clean Si(001)-(2×1) with one C atom in the nearest equivalent top-layer site not bonded to the reaction site, reaction GeH4(g) → GeH3* + H* (dissociative adsorption) at the two atoms of one dimer (bare Si and bare Si), 2.36 nm² simulation cell by rev-vdW-DF2//r2SCAN+rVV10 (remark: not checked against measurements) -> binding energy before reaction (negative if bound) -0.38 eV, E$_{rxn}$ (product vs. separated reactants) -2.20 eV
the gas-phase dissociative electron attachment e⁻ + Ru(allyl)2(CO)2 → Ru(allyl)2(CO)⁻ + CO by B2GP-PLYP-D3(BJ)//ωB97X-D3(BJ) (remark: not checked against measurements) -> thermochemical reaction threshold ΔE(0 K) 0.80 eV
InGaZnO$_4$ (amorphous, quench rate = 3 K/ps), Zn atom (neighbours O at 1.92, 2.10 and 2.11 Å; H at 1.58 Å; nearest metal Ga at 2.94 Å; 1.58 Å from the defect) at an O vacancy holding one H (charge -1; as H on metal; the missing O was bonded to 1 Ga and 3 Zn; nearest metals Zn at 2.0 Å, Ga at 2.0 Å, In at 2.1 Å, Zn at 2.8 Å and Ga at 2.9 Å) by r2SCAN meta-GGA (remark: not checked against measurements; a learned potential made the glass; metals trap two of the electrons, and in HSE06 such forms are almost never as stable as charge +1; without the cell's charged background, about 0.2 eV higher per unit of positive charge; with the core hole its sign may differ) -> initial-state zinc 1s core-electron binding energy minus its mean value in the film without defects 0.63 eV, initial-state zinc 1s core-electron binding energy minus that of the same atom without the defect 0.32 eV
gaseous W(C2H4)(CO)5 by PBE0-D3(BJ) -> molecular dipole moment 2.72 D, highest occupied molecular orbital (HOMO) energy -6.60 eV, calculated frontier orbital energy gap 4.92 eV, zero-point energy (ZPE) 252.7 kJ mol⁻¹, absolute entropy at 298 K (standard state) 503 J/(mol K), harmonic vibrational frequency of the most intense IR band 2077 cm⁻¹
(3-dimethylaminopropyl)dimethylindium adsorbed on hydroxylated wurtzite ZnO(0001), with 5.6 bridging OH per nm², coverage 0.92 × 10¹⁴ cm⁻², molecular state by r2SCAN+rVV10 (remark: partly dissociated, with a bond stretched by over 18%; the slab has an unscreened polarization field; a bond of the surface opens) -> shortest In-O bond length between adsorbate and surface 2.20 Å, shortest N-Zn bond length between adsorbate and surface 2.14 Å, largest Δr(In–N) upon adsorption 2.430 Å, largest Δr(In–C) upon adsorption 0.022 Å
AlN, C$_\text{i}$, charge +1, spin 1/2, about Cs symmetry, nucleus: Al with 4 N at 1.84 to 1.91 Å, 1.91 Å from the atom with the most spin by r2SCAN on HSE06 geometries (remark: the isotropic part lacks core polarization) -> ²⁷Al Fermi contact coupling A$_{iso}$ -9.34 MHz, axial hyperfine coupling constant b of ²⁷Al with A∥ = a + 2b 0.77 MHz
bixbyite In$_2$O$_3$ in Ia$\bar{3}$, F$_\text{i}$-F$_\text{i}$ complex, charge -1, spin 1/2, about C1 symmetry, nucleus: In with 6 O at 2.12 to 2.26 Å, 2.26 Å from the atom with the most spin by DD-PBE0 on HSE06 geometries -> ¹¹⁵In nuclear quadrupole coupling constant 115 MHz, N↑ − N↓ in the atom's Voronoi cell -0.003 electrons
aqueous half-reaction [Cu(C5H7O2)(H2O)4]⁺ + e⁻ ⇌ [Cu(C5H7O2)(H2O)] + 3 H2O, ligand, in any protonation state: acetylacetonate by PBE0-D3(BJ)/SMD//B3LYP-D4 with 12 explicit outer waters (remark: the method's mean absolute error on like measurements is 0.19 V) -> standard potential E° vs. SHE 0.06 V
Al(N(CH3)2)2(EtCp) adsorbed on Al/Ni-terminated NiAl(110) by rev-vdW-DF2 (remark: this method missed its lab check) -> surface binding energy of the adsorbate, E$_b$ (negative if bound) -2.58 eV, ΔE$_{form}$ (ref. Al(s), CH$_4$(g), NH$_3$(g), H$_2$(g)) 7.74 eV
zincblende BP, Si$_\text{P}$, charge state -1, free-carrier scattering neglected, defect concentration 1 × 10²⁰ cm⁻³, T = 300 K, RTA by HSE06 (partly with r2SCAN force constants) + T-matrix and Boltzmann transport (remark: the same calculation in r2SCAN missed its lab check on dopants that give free carriers; the change in the bonds probably reaches beyond the atoms calculated) -> frequency below which phonons carry 50% of the heat 5.5 THz, phonon MFP Λ at κ$_{cum}$/κ$_L$ = 50% 640 nm
rutile TiO$_2$ with 5 Ti replaced by Ge in a supercell of 8 formula units, one quasi-random cell, stress-free, space group Immm by r2SCAN+rVV10 (remark: not checked against measurements) -> O-projected weight of the valence band edge 0.99, Ti character of the CBM 0.85, Ge character of the CBM 0.08, O character of the CBM 0.07
gaseous Rh(acac)3, name: tris(acetylacetonato)rhodium by ωB97X-D3(BJ) -> E$_{ZPE}$ 9.364 eV
the aqueous cleavage of the Ge-Si bond of Ge(OH)3-SiH3 (a cluster model of SiGe) by HF2⁻, 3 further explicit waters, etchant at 1 mol/L, associative path by r2SCAN-D4/SMD//B3LYP-D4 (remark: this method missed its lab check) -> ΔG$_{RC}$ relative to isolated reactants (T = 25 °C) 2.4 kJ mol⁻¹, Gibbs free energy of the first transition state (Ge-F bond formation) relative to the separated reactants at 25 °C 33.5 kJ mol⁻¹, free energy of intermediate 1 (adduct) at 25 °C with respect to the separated reactants 11.4 kJ mol⁻¹, ΔG$_{TS2}$ relative to the free reactants (Ge-Si breaking, T = 25 °C) 137.4 kJ mol⁻¹, ΔG of the second intermediate vs. separated reactants (bond broken, new group bound to the center, 25 °C) 126.6 kJ mol⁻¹, Gibbs free energy of TS3 (2 H transfers) relative to the separated reactants at 25 °C 133.7 kJ mol⁻¹
Ru(0001) + 11.9 H/nm² (adsorbed on the bare surface), removal of one surface atom as Ru(g), in-plane supercell area: 0.76 nm2 by RPBE//r2SCAN+rVV10 (remark: not checked against measurements; an upper bound) -> ΔE$_{removal}$ at the most favorable site found, with any ligands drawn from the surface 7.42 eV
ordinary oxygen site in the vicinity of the interface of amorphous SiO$_2$ on amorphous InGaZnO$_4$, model #2, 5.7 Å into the amorphous SiO2 from interface 2, total charge +1, reaction: O-H → H on another O, sought towards the channel's middle by HSE06 hybrid DFT (remark: one path at one site in one model; not checked against measurements) -> forward reaction barrier 0.17 eV, activation energy for the reverse reaction, E$_a$,r 0.31 eV, reaction energy ΔE$_r$ (E$_{FS}$ − E$_{IS}$) -0.14 eV
PtAl2 in Fm-3m, C on Pt's site by RPBE + defect scattering theory (remark: not checked against measurements) -> specific residual resistivity (dilute limit) 13.0 μΩ cm per at.%
porous low-k organosilicate glass (SiCOH) with two methyl groups per three Si atoms (simulated as Si$_{27}$C$_{18}$O$_{45}$H$_{54}$), one NH3 molecule, closest guest–host pair H···H at 2.25 Å, in one cell's bottleneck centred 1.75 Å from the nearest atom of the glass without the guest by PBE0-D3(BJ) on r2SCAN+rVV10 geometries (remark: not checked against measurements; the glass is a bond-switching model; one of the path's saddles is unconfirmed, so the barrier may be too low) -> activation energy of permeability (peak of the lowest-barrier path across the glass, gas-phase reference) -0.16 eV, diffusion energy barrier ΔE$_{diff}$ (top of the easiest pathway through the glass, with the lowest-energy site as zero) 0.17 eV
splitting of surface-bound AlH$_3$(N(CH$_3$)$_3$) into surface-bound AlH$_3$ and N(CH$_3$)$_3$ fragments on the (111) face of iridium by RPBE//rev-vdW-DF2 (remark: this method puts whole depositions too far uphill; a bond is so stretched that an adsorbate may be little more than its pieces) -> ΔE of reaction with adsorbates at infinite separation 0.62 eV
m-HfO$_2$, Pd$_\text{Hf}$, net magnetization 0 μB (q = -2), 1 μB (q = -3) by DD-r2SCAN + one-dimensional multiphonon theory with HSE06 coupling (remark: other routes probably dominate; such values missed their lab check badly, and real capture can be far faster) -> direct non-radiative multiphonon capture cross-section for electrons at 300 K, defect initially in charge state -2 4.4e-22 cm²
isolated Mn⁰–I⁰ atom pair, collision treated classically, repulsive wall only, lowest state found, as a function of relative translational energy by scalar-relativistic CCSD(T) (remark: not checked against measurements; less sure, as one determinant describes the pair poorly) -> diffusion cross section at 100 eV 4.67 Å², diffusion cross section at 300 eV 2.89 Å², diffusion cross section at 1000 eV 1.51 Å²
layered hexagonal (held flat) AlN with La on 25% of the cation sites, stress-free, one quasi-random Al36La12N48 cell by DFT-LDA (remark: the same calculation in HSE06 missed its lab check) -> calculated energy band gap (counting any defect levels) 1.63 eV
Cu in Fm$\bar{3}$m, vanadium on a lattice site by r2SCAN + defect scattering theory (remark: the functionals differ widely) -> specific residual resistivity (dilute limit) 9.49 μΩ cm per at.%
fivefold-coordinated site on ScF$_3$(100), reaction Sc(NH3)2* + 3 F* → Sc vacancy + ScF3(NH3)2(g) at a top Sc atom (originally bonded to 5 F), in-plane supercell area: 1.62 nm2 by HSE06-D3(BJ)//r2SCAN+rVV10 (remark: not checked against measurements; a state may be metastable; the vacancy's form may be peculiar to r2SCAN+rVV10) -> energy change on desorption of the etch product 5.58 eV
O vacancy near the amorphous HfO$_2$/amorphous InGaZnO$_4$ interface, 6.7 Å into the amorphous InGaZnO4 from interface 2, total charge 0, reaction: the O vacancy + H2 → 2 H on its cations by HSE06 hybrid DFT (remark: one path at one site in one model; may include a change elsewhere in the stack; the products have a lower arrangement; not checked against measurements) -> formation energy of the final state from the neutral site and gas-phase H$_2$ 0.52 eV